Simulation summary

formula  symmetry  case  method  remark  result
famatinite-type In3GaAs4  I-42m  +3% uniaxial strain along [001]  DFT (PBEsol)  -  volume per atom 27.0 Å3/atom
In<sub>5</sub>Ag  I4/mcm, #140  at 1 GPa  r2SCAN meta-GGA  -  lattice parameter a 7.132 angstrom; unit-cell parameter c 11.51 angstrom; density 7.735 g/cc; mean NN distance 2.962 angstrom; min. Ag–1NN distance 2.878 angstrom; maximum first-shell Ag–neighbour separation r<sub>max</sub> 3.004 angstrom
Ru<sub>3</sub>B<sub>2</sub>  Imma, #74  -  MACE-MPA-0 (machine-learned potential)  -  volume per atom 11.5 Å3/atom
Al<sub>3</sub>Mo<sub>2</sub>  I4/mmm, #139  -  MACE-MPA-0 (machine-learned potential)  -  Voigt–Reuss–Hill shear modulus 49.55 GPa; Young's modulus (Voigt–Reuss–Hill average) 134.7 GPa; C<sub>11</sub> 209.0 GPa; C<sub>12</sub> 192.0 GPa; C<sub>13</sub> 97.08 GPa; C<sub>33</sub> 246.5 GPa
InCuNi<sub>2</sub>  Pmmn, #59  -  r2SCAN meta-GGA  -  DOS near E<sub>F</sub> (about ±0.2 eV) 0.452 states/eV per atom
AlSb  Cmcm  -  DFT-LDA  -  frequency of the lowest Γ-point optical mode (negative values denote imaginary frequencies) 71.39 cm^-1
ZnAg<sub>2</sub>Cl<sub>4</sub>  Aem2, #39  -  DFT (PBEsol)  -  density 4.088 g/cc; mean NN distance 2.347 angstrom; lattice parameter a 7.860 angstrom; b lattice parameter 7.514 angstrom; unit-cell parameter c 11.63 angstrom
NaBaCoH6  F-43m  +2.25% shear strain between [110] and [001]  vdW-DF2  -  strain energy 0.213 meV/atom; shear stress component 0.231 GPa
MnMgF<sub>6</sub>  P312, #149  -  WC  doubtful  directionally averaged hole effective mass (harmonic mean) 5.152 m0
HfNiAgAl  F-43m  -  HSE06 hybrid DFT  -  frequency of the lowest Γ-point optical mode (negative values denote imaginary frequencies) 128.8 cm^-1
Al<sub>5</sub>Ga<sub>3</sub>PAs<sub>7</sub>  R3m, #160  at 3 GPa  GFN1-xTB (tight binding)  -  volume per atom 21.5 Å3/atom
PdMnFe<sub>2</sub>  Fm-3m, #225  -  r2SCAN meta-GGA  -  DOS near E<sub>F</sub> (about ±0.2 eV) 0.887 states/eV per atom; average Fermi velocity 3.164 10⁵ m/s; spin polarisation in the vicinity of the Fermi level -67.66 %; largest on-site spin moment 3.545 Bohr magnetons
SbCl<sub>5</sub>  P6<sub>3</sub>/mmc, #194  -  PBEsol+D3(BJ)  doubtful  directionally averaged hole effective mass (harmonic mean) 4.828 m0
CrPt4  P-1  -  BEEF-vdW  doubtful: it includes the strain energy of another functional's geometry  ΔH<sub>f</sub> -0.11 eV/atom
LiGe<sub>2</sub>P<sub>3</sub>  Imm2, #44  -  r2SCAN meta-GGA  -  calculated E<sub>gap</sub> 0.40 eV
Pd3S  Cmcm  +2% biaxial strain in the (010) plane  HSE06 hybrid DFT  -  DOS near E<sub>F</sub> (about ±0.2 eV) 0.211 states/eV per atom